tetragonal CaSc₂Ag₃ (space group P4/mmm) | r2SCAN | ε_2 at 0.5 eV excluding the intraband (Drude) term: 68 | ε_2 at 0.75 eV excluding the intraband (Drude) term: 27 | ε_2 at 1 eV excluding the intraband (Drude) term: 12 | ε_2 at 1.25 eV excluding the intraband (Drude) term: 9.8 | ε_2 at 1.5 eV excluding the intraband (Drude) term: 8.1 | ε_2 at 2 eV excluding the intraband (Drude) term: 6.7
monoclinic Ca₂Mg₃Au₂ (space group C2/m) | r2SCAN | ε_2 at 3 eV excluding the intraband (Drude) term: 4.1 | ε_2 at 5 eV excluding the intraband (Drude) term: 3.9
trigonal FeAuSn₂ (space group P3̄m1) | r2SCAN | ε_2 at 3 eV excluding the intraband (Drude) term: 15 | ε_2 at 5 eV excluding the intraband (Drude) term: 4.9
orthorhombic PdGe₂ (space group Pnnm) | r2SCAN | ε_2 at 3 eV excluding the intraband (Drude) term: 24 | ε_2 at 5 eV excluding the intraband (Drude) term: 8.0
tetragonal HfCo₂Cu (space group P4/mmm) | r2SCAN | ε_2 at 0.5 eV excluding the intraband (Drude) term: 22 | ε_2 at 0.75 eV excluding the intraband (Drude) term: 21 | ε_2 at 1 eV excluding the intraband (Drude) term: 25 | ε_2 at 1.25 eV excluding the intraband (Drude) term: 26 | ε_2 at 1.5 eV excluding the intraband (Drude) term: 31 | ε_2 at 2 eV excluding the intraband (Drude) term: 41
Pd5Au6Zn (space group Immm) | r2SCAN | ε_2 at 3 eV excluding the intraband (Drude) term: 11 | ε_2 at 5 eV excluding the intraband (Drude) term: 5.1
tetragonal YRhGa₄Al (space group P4/mmm) | r2SCAN | ε_2 at 3 eV excluding the intraband (Drude) term: 18 | ε_2 at 5 eV excluding the intraband (Drude) term: 9.9
monoclinic HfZrNiSi₂ (space group C2/m) | r2SCAN | ε_2 at 0.5 eV excluding the intraband (Drude) term: 46 | ε_2 at 0.75 eV excluding the intraband (Drude) term: 32 | ε_2 at 1 eV excluding the intraband (Drude) term: 28 | ε_2 at 1.25 eV excluding the intraband (Drude) term: 23 | ε_2 at 1.5 eV excluding the intraband (Drude) term: 23 | ε_2 at 2 eV excluding the intraband (Drude) term: 21
tetragonal Sr₂AuGa₄Al₃ (space group P4̄m2) | r2SCAN | ε_2 at 3 eV excluding the intraband (Drude) term: 17 | ε_2 at 5 eV excluding the intraband (Drude) term: 5.0
rhombohedral SrPt₂Ga (space group R3̄m) | r2SCAN | ε_2 at 0.5 eV excluding the intraband (Drude) term: 70 | ε_2 at 0.75 eV excluding the intraband (Drude) term: 44 | ε_2 at 1 eV excluding the intraband (Drude) term: 38 | ε_2 at 1.25 eV excluding the intraband (Drude) term: 32 | ε_2 at 1.5 eV excluding the intraband (Drude) term: 22 | ε_2 at 2 eV excluding the intraband (Drude) term: 13
Ta4GaC2As (space group P-6m2) | r2SCAN | ε_2 at 3 eV excluding the intraband (Drude) term: 18 | ε_2 at 5 eV excluding the intraband (Drude) term: 11
La3AuAl3Sn2 (space group P-62m) | r2SCAN | ε_2 at 3 eV excluding the intraband (Drude) term: 17 | ε_2 at 5 eV excluding the intraband (Drude) term: 6.3
Sr2HfZrAs4 (space group P2/m) | r2SCAN | ε_2 at 0.5 eV excluding the intraband (Drude) term: 1.4 | ε_2 at 0.75 eV excluding the intraband (Drude) term: 0.63 | ε_2 at 1 eV excluding the intraband (Drude) term: 7.5 | ε_2 at 1.25 eV excluding the intraband (Drude) term: 21 | ε_2 at 1.5 eV excluding the intraband (Drude) term: 20 | ε_2 at 2 eV excluding the intraband (Drude) term: 14
orthorhombic Sr₃Cu₄Si₄ (space group Immm) | r2SCAN | ε_2 at 3 eV excluding the intraband (Drude) term: 7.7 | ε_2 at 5 eV excluding the intraband (Drude) term: 7.1
rhombohedral Ti₆CTe (space group R3̄m) | r2SCAN | ε_2 at 3 eV excluding the intraband (Drude) term: 12 | ε_2 at 5 eV excluding the intraband (Drude) term: 7.5
rhombohedral BaSrZnAl (space group R3m) | r2SCAN+rVV10 | ε_2 at 3 eV excluding the intraband (Drude) term: 3.7 | ε_2 at 5 eV excluding the intraband (Drude) term: 3.3
ErCoC2 (space group Amm2) | r2SCAN | ε_2 at 0.5 eV excluding the intraband (Drude) term: 15 | ε_2 at 0.75 eV excluding the intraband (Drude) term: 22 | ε_2 at 1 eV excluding the intraband (Drude) term: 13 | ε_2 at 1.25 eV excluding the intraband (Drude) term: 14 | ε_2 at 1.5 eV excluding the intraband (Drude) term: 12 | ε_2 at 2 eV excluding the intraband (Drude) term: 13
hexagonal AuHf₄N₂S (space group P6̄m2) | r2SCAN | ε_2 at 3 eV excluding the intraband (Drude) term: 11 | ε_2 at 5 eV excluding the intraband (Drude) term: 4.7
tetragonal Y₄ScS₄ (space group I4/m) | r2SCAN | ε_2 at 3 eV excluding the intraband (Drude) term: 4.8 | ε_2 at 5 eV excluding the intraband (Drude) term: 2.8
monoclinic NiRhO₄ (space group P2/m) | r2SCAN+U | ε_2 at 0.5 eV excluding the intraband (Drude) term: 15 | ε_2 at 0.75 eV excluding the intraband (Drude) term: 22 | ε_2 at 1 eV excluding the intraband (Drude) term: 22 | ε_2 at 1.25 eV excluding the intraband (Drude) term: 21 | ε_2 at 1.5 eV excluding the intraband (Drude) term: 17 | ε_2 at 2 eV excluding the intraband (Drude) term: 10
tetragonal MgHfAu₂ (space group P4/mmm) | r2SCAN | ε_2 at 0.5 eV excluding the intraband (Drude) term: 40 | ε_2 at 0.75 eV excluding the intraband (Drude) term: 32 | ε_2 at 1 eV excluding the intraband (Drude) term: 30 | ε_2 at 1.25 eV excluding the intraband (Drude) term: 28 | ε_2 at 1.5 eV excluding the intraband (Drude) term: 14 | ε_2 at 2 eV excluding the intraband (Drude) term: 10
tetragonal LaAgIn₂ (space group I4/mmm) | r2SCAN | ε_2 at 3 eV excluding the intraband (Drude) term: 7.9 | ε_2 at 5 eV excluding the intraband (Drude) term: 6.6
A15 Nb₃Pt | r2SCAN | ε_2 at 3 eV excluding the intraband (Drude) term: 19 | ε_2 at 5 eV excluding the intraband (Drude) term: 12
triclinic Ag₂Zn₂Ga₅ (space group P1̄) | r2SCAN | ε_2 at 0.5 eV excluding the intraband (Drude) term: 117 | ε_2 at 0.75 eV excluding the intraband (Drude) term: 66 | ε_2 at 1 eV excluding the intraband (Drude) term: 50 | ε_2 at 1.25 eV excluding the intraband (Drude) term: 44 | ε_2 at 1.5 eV excluding the intraband (Drude) term: 43 | ε_2 at 2 eV excluding the intraband (Drude) term: 34
ScTaAl2 (space group Pmmm) | r2SCAN | ε_2 at 3 eV excluding the intraband (Drude) term: 15 | ε_2 at 5 eV excluding the intraband (Drude) term: 8.4
orthorhombic La₂Ru (space group Pnma) | r2SCAN | ε_2 at 0.5 eV excluding the intraband (Drude) term: 60 | ε_2 at 0.75 eV excluding the intraband (Drude) term: 42 | ε_2 at 1 eV excluding the intraband (Drude) term: 29 | ε_2 at 1.25 eV excluding the intraband (Drude) term: 28 | ε_2 at 1.5 eV excluding the intraband (Drude) term: 24 | ε_2 at 2 eV excluding the intraband (Drude) term: 21
tetragonal MoPt₆Ga (space group P4/mmm) | r2SCAN | ε_2 at 3 eV excluding the intraband (Drude) term: 24 | ε_2 at 5 eV excluding the intraband (Drude) term: 7.1
EuOsIrSi2 (space group I-4m2) | r2SCAN | ε_2 at 0.5 eV excluding the intraband (Drude) term: 44 | ε_2 at 0.75 eV excluding the intraband (Drude) term: 36 | ε_2 at 1 eV excluding the intraband (Drude) term: 20 | ε_2 at 1.25 eV excluding the intraband (Drude) term: 15 | ε_2 at 1.5 eV excluding the intraband (Drude) term: 12 | ε_2 at 2 eV excluding the intraband (Drude) term: 13
monoclinic TiNb₄Al (space group P2₁/m) | r2SCAN | ε_2 at 0.5 eV excluding the intraband (Drude) term: 119 | ε_2 at 0.75 eV excluding the intraband (Drude) term: 77 | ε_2 at 1 eV excluding the intraband (Drude) term: 56 | ε_2 at 1.25 eV excluding the intraband (Drude) term: 43 | ε_2 at 1.5 eV excluding the intraband (Drude) term: 35 | ε_2 at 2 eV excluding the intraband (Drude) term: 23
orthorhombic MoNiPd (space group Imm2) | r2SCAN | ε_2 at 3 eV excluding the intraband (Drude) term: 27 | ε_2 at 5 eV excluding the intraband (Drude) term: 8.9
tetragonal TaRhIrGa (space group I4̄m2) | r2SCAN | ε_2 at 0.5 eV excluding the intraband (Drude) term: 40 | ε_2 at 0.75 eV excluding the intraband (Drude) term: 31 | ε_2 at 1 eV excluding the intraband (Drude) term: 24 | ε_2 at 1.25 eV excluding the intraband (Drude) term: 27 | ε_2 at 1.5 eV excluding the intraband (Drude) term: 23 | ε_2 at 2 eV excluding the intraband (Drude) term: 22
Zr4Ag3 (space group I4/mmm) | r2SCAN | ε_2 at 0.5 eV excluding the intraband (Drude) term: 64 | ε_2 at 0.75 eV excluding the intraband (Drude) term: 30 | ε_2 at 1 eV excluding the intraband (Drude) term: 26 | ε_2 at 1.25 eV excluding the intraband (Drude) term: 27 | ε_2 at 1.5 eV excluding the intraband (Drude) term: 32 | ε_2 at 2 eV excluding the intraband (Drude) term: 24